DFT results

cubic Ca₂OsH₆ (Fm3̄m), +2% (110) biaxial strain, out-of-plane dimension fixed; MACE-MPA-0 (machine-learned potential); strain-induced change in total energy 3.960 meV/atom; average in-plane stress (σ_xx + σ_yy)/2 (tensile > 0) 2.919 GPa
rhombohedral Zr₂WSiO₈ (R3m), uniaxially strained by +2.25% along [0001]; MACE-MPA-0 (machine-learned potential); strain-induced change in total energy 1.940 meV/atom; uniaxial stress (tension positive) 1.078 GPa
orthorhombic antimony selenide (Pnma), +2.25% (100) biaxial strain; PET-OMat-S+D3(BJ) (machine-learned potential); strain-induced change in total energy 6.177 meV/atom; average in-plane stress (σ_xx + σ_yy)/2 (tensile > 0) 1.588 GPa
Si3As4 (P31c), -3.6% biaxial strain in the (0001) plane; PBEsol (remark: doubtful); strain-induced change in total energy 18.91 meV/atom
rhombohedral TiTaC₂ (R3̄m), -3% (0001) biaxial strain; PET-OMat-S (machine-learned potential); strain-induced change in total energy 34.40 meV/atom; average in-plane stress (σ_xx + σ_yy)/2 (tensile > 0) -17.86 GPa
MgZnO2 (P3m1), -2.25% biaxial strain in the (0001) plane, other dimensions held; rigid-ion Morse (force field); strain-induced change in total energy 12.62 meV/atom; average in-plane stress (σ_xx + σ_yy)/2 (tensile > 0) -7.989 GPa
rhombohedral Zr₂Ti₃N₅ (R3̄m), -1% (0001) biaxial strain; PET-MAD-S 1.6 (machine-learned potential); strain-induced change in total energy 2.518 meV/atom; average in-plane stress (σ_xx + σ_yy)/2 (tensile > 0) -3.861 GPa
trigonal PtNi₃Cu₂Al₄ (P3m1), +1% (101̄0) biaxial strain, out-of-plane dimension fixed; EAM (force field); strain-induced change in total energy 1.689 meV/atom; average in-plane stress (σ_xx + σ_yy)/2 (tensile > 0) 1.808 GPa
wurtzite InN (P63mc), +1.5% shear strain between [11-20] and [0001]; GFN1-xTB (tight binding); strain-induced change in total energy 0.280 meV/atom; τ_shear 0.343 GPa
orthorhombic Sc₃AlN₄ (Cmmm), uniaxially strained by +2% along [001]; PBEsol; strain-induced change in total energy 5.028 meV/atom; uniaxial stress (tension positive) 7.553 GPa
tetragonal TaNbRu₆ (P4/mmm), uniaxially strained by -1.5% along [100]; r²SCAN (remark: doubtful); strain-induced change in total energy 2.406 meV/atom
monoclinic BaSnN₂C₂S₂Cl₂ (Pm), -1.6% (001) biaxial strain; PBEsol; strain-induced change in total energy 1.332 meV/atom; average in-plane stress (σ_xx + σ_yy)/2 (tensile > 0) -0.566 GPa
orthorhombic Ba₂TiPbO₆ (Amm2), shear strain of +2.25% between the [001] and [010] directions; PBEsol; strain-induced change in total energy 1.261 meV/atom; τ_shear 1.236 GPa
cubic strontium titanate (Pm3̄m), -4.5% (001) biaxial strain, out-of-plane dimension fixed; rigid-ion Morse (force field); strain-induced change in total energy 68.55 meV/atom; average in-plane stress (σ_xx + σ_yy)/2 (tensile > 0) -22.97 GPa
trigonal Cd₂SSe (P3m1), uniaxially strained by -1.5% along [0001]; PBEsol; strain-induced change in total energy 1.217 meV/atom; uniaxial stress (tension positive) -0.915 GPa
t-zirconia, -1.6% (001) biaxial strain; PBEsol; strain-induced change in total energy 10.85 meV/atom; average in-plane stress (σ_xx + σ_yy)/2 (tensile > 0) -9.574 GPa
orthorhombic FePtPdNi (Pmmm), +1% (001) biaxial strain; EAM (force field); strain-induced change in total energy 1.288 meV/atom; average in-plane stress (σ_xx + σ_yy)/2 (tensile > 0) 1.562 GPa
rhombohedral Bi (R-3m), +1.5% shear strain between [0001] and [11-20]; PBE; strain-induced change in total energy 0.194 meV/atom; τ_shear 0.125 GPa
monoclinic Sn₂GeSi₃N₈ (Pm), -3% (001) biaxial strain, out-of-plane dimension fixed; SevenNet-l3i5 (machine-learned potential); strain-induced change in total energy 27.90 meV/atom; average in-plane stress (σ_xx + σ_yy)/2 (tensile > 0) -11.88 GPa
orthorhombic WCoPtNi (Pmmm), +1.6% (001) biaxial strain; MACE-MPA-0 (machine-learned potential); strain-induced change in total energy 7.980 meV/atom; average in-plane stress (σ_xx + σ_yy)/2 (tensile > 0) 5.815 GPa
wurtzite cadmium sulfide (P6₃mc), [0001] axis strained by +2.4%, remaining dimensions unchanged; PBEsol; strain-induced change in total energy 4.158 meV/atom; uniaxial stress (tension positive) 2.233 GPa
trigonal diniobium carbide (P3̄m1), shear strain of +2.25% between the [112̄0] and [0001] directions; PET-OMAD-S (machine-learned potential); strain-induced change in total energy 0.765 meV/atom; τ_shear 0.750 GPa
TlScF4 (P4/mmm), +3% uniaxial strain along [001]; PET-MAD-S 1.6 (machine-learned potential); strain-induced change in total energy 3.469 meV/atom; uniaxial stress (tension positive) 1.975 GPa
trigonal GaAlNP (P3m1), +2% (0001) biaxial strain; PBE; strain-induced change in total energy 8.225 meV/atom; average in-plane stress (σ_xx + σ_yy)/2 (tensile > 0) 4.166 GPa